Simulation summary

| crystal | space group | system | theory | remark | result | measured |
|---|---|---|---|---|---|---|
| Al2Se2ClBr | No. 8 | on the lattice of Al2Te2ClBr | PET-OMAD-S+D3(BJ) (machine-learned potential) | without LO-TO splitting | highest-frequency Γ mode without LO–TO splitting 527 cm^-1 | - |
| CoLuSi | No. 129 | - | MS0 | - | DOS within ~0.2 eV of EF 0.463 states/eV per atom | - |
| Y2Si | No. 166 | - | rev-vdW-DF2 | - | lowest zone-center optical phonon frequency (negative if imaginary) 132.0 cm^-1 | - |
| In2AlP3 | C2221 | - | r²SCAN | - | cell volume per atom 24 Å3/atom | - |
| SnCdPb3S5 | No. 160 | -0.5% uniaxial strain along [0001] | PBEsol | - | energy relative to the unstrained structure 0.106 meV/atom; longitudinal stress in uniaxial tension (+) or compression (−) -0.281 GPa | - |
| ScCsC2S6 | No. 148 | - | PET-OMat-S (machine-learned potential) | without LO-TO splitting | highest-frequency Γ mode without LO–TO splitting 864 cm^-1 | - |
| TiZr2Te6 | No. 148 | - | rVV10 | - | elastic modulus C33 44.08 GPa; elastic modulus C44 14.70 GPa; Hill-averaged Poisson ratio 0.249 | - |
| Si5Sn | No. 156 | - | r²SCAN | - | E_form 0.1 eV/atom | - |
| YPSe4 | No. 2 | at 0.5 GPa | r2SCAN+D3(BJ) | - | cell volume per atom 26 Å3/atom | - |
| InY2P | No. 166 | - | SevenNet-l3i5 (machine-learned potential) | without LO-TO splitting | highest-frequency Γ mode without LO–TO splitting 295 cm^-1 | - |
| CdAg2GeS4 | No. 121 | -1% uniaxial strain along [100] | r²SCAN | - | lowest zone-center optical phonon frequency (negative if imaginary) 34.30 cm^-1 | - |
| Pt2Ti2GeSi | No. 160 | - | optB88-vdW | doubtful: it includes the strain energy of another functional's geometry | E_form -0.9 eV/atom | - |
| marcasite-type iron diselenide | - | at 4 GPa | r²SCAN | - | Debye temperature derived from elastic moduli 501.3 K | FeSe2 (Pnnm) at ambient pressure: Debye temperature = 366 K (calorimetric, low-temperature limit) |
| BSi2P | No. 122 | on the lattice of BSi2As | HSE06 | - | computed lowest direct band-gap energy E_dir 1.087 eV | - |
| AlZnMgCa | No. 216 | at 1.5 GPa | OFR2 | - | computed energy band gap 0.0 eV | - |
| hafnium nitride bromide (HfNBr) | No. 59 | - | r2SCAN+D3(BJ) | - | Γ-point frequency of the computational cell's topmost phonon branch 796.9 cm^-1 | - |